[DFT-r2SCAN] B at the grain boundary of a Σ7 (321)[-111] symmetric tilt bicrystal of bcc W, 1.06 at/nm² of solute (remark: this method missed its lab check): min. E_seg, E(most stable segregation site) − E(most stable site in bulk W) = -3.54 eV